First-principles data

Q: What does DFT-PBEsol give for the Cu2 Ni1 Sn4(10-11) surface (space group R-3m) (10.8 Å thick film)?
A: The electronic DOS in a window of about ±0.2 eV centered on the Fermi energy is 0.423 states/eV per atom.

Task: estimate the DFT (LDA) result for the Ir4 Ni1(10-11) surface (space group R-3m) (9.3 Å thick film).
Answer: electronic DOS in a window of about ±0.2 eV centered on the Fermi energy 1.447 states/eV per atom

Q: What does HISS give for the As2 Ga1 In5 Sb4(100) surface (space group C2) (20.1 Å thick film)?
A: The calculated band gap E_g is 0.78 eV.

Q: What does DFT-PBEsol give for Sr-site La (LaSr) in Ge4 Mg1 Pd3 Sr2 (space group C222) (1-in-6 replacement)?
A: The energy of substitution is -0.86 eV.

Task: estimate the DFT (r2SCAN) result for the (110) surface of BaGeP2 (space group I-42d) (10.2 Å film).
Answer: EA 2.92 eV

Q: What does rev-vdW-DF2 give for Hf-site Pb (PbHf) in Hf2 Si1 (space group I4/mcm) (1-in-16 replacement)?
A: The electronic DOS in a window of about ±0.4 eV centered on the Fermi energy is 0.495 states/eV per atom.

Task: estimate the optB88-vdW result for the (010) surface of TaMoN (space group Cm) (5.9 Å film) (remark: doubtful: it includes the strain energy of another functional's geometry).
Answer: surface energy 2.70 J/m²

Task: estimate the HSE12s result for the Al1 Zn1 Zr2(010) surface (space group Amm2) (8.4 Å thick film).
Answer: calculated band gap E_g 0.00 eV

Q: What does r2SCAN+rVV10 give for Al2 Mg7 Zn2 (space group C2/m)?
A: The electronic DOS in a window of about ±0.4 eV centered on the Fermi energy is 0.351 states/eV per atom.

Q: What does DFT (r2SCAN) give for Nb-site Mo (MoNb) in K1 Nb1 O3 (space group Amm2) (1-in-6 replacement)?
A: The energy of substitution is 3.20 eV.

Task: estimate the hybrid DFT (HSE06) result for Cd1 Hg2 Se4 Sn1 (space group Pmn2_1).
Answer: E_f -0.36 eV per atom

Q: What does DFT-PBEsol give for the Ir1 Np1 Sn1(10-10) surface (space group P-62m) (12.6 Å thick film)?
A: The electronic DOS in a window of about ±0.2 eV centered on the Fermi energy is 2.473 states/eV per atom, the degree of spin polarisation around E_F is 78.75 % and the largest on-site spin moment is 3.443 Bohr magnetons.